Task: estimate the PBEsol+SOC result for CeTiGe(100) surface (I4/mmm) (4.0 Å slab).
Answer: DOS within ~0.2 eV of EF 3.609 states/eV per atom, max. atomic spin moment ms 0.896 μB and highest atom-resolved orbital moment mL in absolute value 0.647 μB

Task: estimate the DFT-PBEsol result for the (11-20) surface of CoPt2Ni2 (R3m) (9.2 Å film).
Answer: ⟨dNN⟩ 2.423 Å, film thickness t from the outermost nuclear positions 8.016 Å and shortest interatomic contact 2.317 Å

Q: What does EAM (force field) give for Ag3Al7(110) surface (C2/m) (11.5 Å slab)?
A: The γ_surf is 1.11 J/m^2.

Task: estimate the r2SCAN+SOC result for a neutral Pd-on-Hf antisite in MgHf2Pd9 (P4/mmm) (24-atom cell).
Answer: DOS within ~0.4 eV of EF 0.697 states/eV per atom

Task: estimate the DFT-PBEsol result for BaCu4As2 (R-3m).
Answer: DOS within ~0.4 eV of EF 0.286 states/eV per atom

Q: What does hybrid DFT (HSE06) give for a neutral As vacancy (site 4 of 4) in ordered In0.875Ga0.125As (Cmm2) (cell size N_atoms = 32)?
A: The computed max. energy gap near EF is 0.819 eV and the computed energy gap between occupied and unoccupied states is 0.000 eV.

Q: What does DFT-PBEsol give for In2GeTe6 (C2/c)?
A: The incompressibility is 15 GPa.

Q: What does DFT (r2SCAN) give for Ge substituting for Ga (site 1 of 6) in InGa6P3As4 (R3m) (1 of 18 replaced) (remark: doubtful)?
A: The total magnetization of the cell is 0.375 μB and the max. atomic spin moment ms is 0.059 μB.

Task: estimate the rMS-RPBEl result for Zr2FeIn(110) surface (P4/mmm) (11.1 Å slab) (remark: doubtful: it includes the strain energy of another functional's geometry).
Answer: γ_surf 1.45 J/m^2

Task: estimate the DFT-PBEsol result for Ni2CuAl(110) surface (Pmmm) (10.3 Å slab).
Answer: workfunction 4.93 eV

Q: What does DFT (r2SCAN) give for MgGa5(010) surface (C2/m) (8.0 Å slab) (remark: doubtful: it includes the strain energy of another functional's geometry)?
A: The γ_surf is 0.68 J/m^2.

Task: estimate the hybrid DFT (HSE06) result for the (10-10) surface of CaNi2 (P63/mmc) (13.0 Å film).
Answer: workfunction 2.79 eV

Q: What does r2SCAN+SOC give for ordered Sr0.75Ca0.25Al2 (P3m1)?
A: The DOS within ~0.4 eV of EF is 0.451 states/eV per atom.

Task: estimate the DFT (r2SCAN) result for a neutral N vacancy (next to 6 Nb) in TaNb7N5 (Amm2) (26-atom cell).
Answer: mean radial displacement of the defect's first coordination shell (positive outward) -0.014 Å and maximum change in position of a host atom 0.059 Å

Q: What does HISS give for the neutral H interstitial in Ga3BNAs3 (P1) (cell size N_atoms = 32)?
A: The DOS within ~0.4 eV of EF is 0.089 states/eV per atom.

Q: What does r2SCAN+rVV10 give for a 2D sheet of ordered Hf0.5Ti0.5S2 (C2/m) (N = 3 layers)?
A: The computed band gap Eg is 0.63 eV.